potassium indium barium bromide KInBa2Br6 (space group R3); PET-OMAD-S (machine-learned potential) (remark: without LO-TO splitting); maximum zone-center phonon frequency (no LO-TO splitting) 130 cm⁻¹
FeCo4Pt6Mn intermetallic (space group Pmm2); SevenNet-l3i5 (machine-learned potential); average volume per atom 13.6 Å3/atom